First-principles data

PBE predicts that a neutral missing Ga atom (VGa) in GaScN$_2$ in #115 (32 atoms per supercell) has a mean outward shift of the defect site's first shell of neighbours of 0.384 Å and a largest shift of a host atom of 0.395 Å. PBE predicts that a neutral In-on-Ga antisite (InGa) (4-fold site) in InGa$_2$AlO$_6$ in #8 (30 atoms per supercell) has a mean outward shift of the defect site's first shell of neighbours of 0.161 Å and a largest shift of a host atom of 0.198 Å. PBE gives a neutral missing N atom (VN) (next to 6 Ti) in ZrTi$_5$N$_6$ in #12 (24 atoms per supercell) a mean outward shift of the defect site's first shell of neighbours of 0.075 Å and a largest shift of a host atom of 0.082 Å. r²SCAN gives a neutral missing N atom (VN) in rock-salt protactinium nitride (32 atoms per supercell) a mean outward shift of the defect site's first shell of neighbours of 0.010 Å and a largest shift of a host atom of 0.010 Å.